First-principles data

## the reaction Ru(CH2C(CH)CH2)* → Ru* + CH2C(CH)CH2* on Ru(0001)
optB88-vdW//rev-vdW-DF2 results
remark: the same calculation in rev-vdW-DF2 missed its lab check
Ea from the adsorbed reactant: 0.73 eV

## dissociation of adsorbed MoO2Br2 into adsorbed MoOBr2 and O on Br-precovered Mo(110) (5.3 Br atoms per nm²), slab area 1.12 × 10⁻¹⁴ cm² per cell
RPBE//rev-vdW-DF2 results
remark: the layer rearranges into a higher form than its reference, and a lower one may exist; the saddle has no imaginary mode on a rigid slab; the top lies below the separated reactants or products
Ea from the adsorbed reactant: -0.11 eV

## SiBr2CH3_ads → SiBrCH3_ads + Br_ads on silicon-terminated TiSi2(111) with the C54 structure
rev-vdW-DF2 results
remark: this method missed its lab check
Ea from the adsorbed reactant: 0.10 eV

## reaction Mo(N(CH3)2)2(NH)* → Mo(HN(CH3)2)(N(CH3)2)N* on Mo/N-terminated β-Mo2N(001)
RPBE//rev-vdW-DF2 results
Ea from the adsorbed reactant: 0.92 eV

## dissociation of adsorbed cyclo[CH2CH2CHCHCH] into adsorbed cyclopentadiene and H on the Si-terminated (111) surface of CoSi2
r2SCAN+rVV10//rev-vdW-DF2 results
remark: the same calculation in rev-vdW-DF2 missed its lab check
Ea from the adsorbed reactant: 0.83 eV

## the reaction MoOCl2* → MoOCl* + Cl* on Si-terminated tetragonal MoSi2(112)
RPBE//rev-vdW-DF2 results
Ea from the adsorbed reactant: 0.04 eV

## BH3(a) → BH2(a) + H(a) on the Rh(211) facet
rev-vdW-DF2 results
remark: this method missed its lab check
Ea from the adsorbed reactant: 0.21 eV
energy of the activated complex relative to the reactant in the gas phase: -2.52 eV

## AlBr2Cl(ads) → AlBr2(ads) + Cl(ads) on Al-terminated γ-TiAl(110)
r2SCAN+rVV10//rev-vdW-DF2 results
remark: the same calculation in rev-vdW-DF2 missed its lab check; the slab's lower magnetic state isn't used
Ea from the adsorbed reactant: 0.22 eV
energy of the activated complex relative to the reactant in the gas phase: -1.99 eV

## CNH* dissociation into NH* and C* on the Al/Ir-terminated IrAl(110) surface
RPBE//rev-vdW-DF2 results
Ea from the adsorbed reactant: 2.33 eV

## reaction Ir(MeCp)(cod)* → Ir(cyclo[CCH2CH2CHCHCH2CH2CH])(MeCp)* + H* on Ir(111) precovered with 1.2 (MeCp) per nm², 1.61 nm² cell, cod: 1,5-cyclooctadiene
r2SCAN+rVV10//rev-vdW-DF2 results
remark: the same calculation in rev-vdW-DF2 missed its lab check on clean surfaces' barriers; the barrier may be too high, as the path starts above the reactants' lowest state
Ea from the adsorbed reactant: 0.55 eV

## the reaction cyclo[C(CH2CH3)CH2CH2CH2CH2]* → cyclo[C(CH2CH3)CH2CH2CH2CH]* + H* on Al-terminated RuAl(100)
optB88-vdW//rev-vdW-DF2 results
remark: the same calculation in rev-vdW-DF2 missed its lab check
Ea from the adsorbed reactant: 1.08 eV

## N(CH3)2 detachment on Al/Rh-terminated RhAl(110) (Al(N(CH3)2)(acac) → Al(acac) + N(CH3)2, all species adsorbed), acac: acetylacetonate
RPBE//rev-vdW-DF2 results
Ea from the adsorbed reactant: 0.78 eV

## the reaction CoO(iPr-amd)* → Co(iPr-amd)* + O* on Co(0001), iPr-amd: N,N'-diisopropylacetamidinate
r2SCAN+rVV10//rev-vdW-DF2 results
remark: the same calculation in rev-vdW-DF2 missed its lab check; the saddle has no imaginary mode on a rigid slab; its magnetic state may differ from rev-vdW-DF2's; the barrier may be far too high, as the path may not begin at the reactant's lowest pose
Ea from the adsorbed reactant: 1.22 eV

## the reaction ZrCl2* → ZrCl* + Cl* on Si-terminated ZrSi2(021) (axes c < a < b)
RPBE//rev-vdW-DF2 results
remark: the barrier may be too low, as DFT didn't follow the whole path
Ea from the adsorbed reactant: 0.60 eV

## surface reaction cyclo[C(CH3)CH2CH2CH2CH2](ads) → cyclo[C(CH3)CH2CH2CH2CH](ads) + H(ads) on PtSi(011) (Si termination, b < a < c setting)
RPBE//rev-vdW-DF2 results
Ea from the adsorbed reactant: 1.14 eV

## CHCHC(a) → CCHC(a) + H(a) on the Ni(111) facet
optB88-vdW//rev-vdW-DF2 results
remark: the same calculation in rev-vdW-DF2 missed its lab check
Ea from the adsorbed reactant: 0.84 eV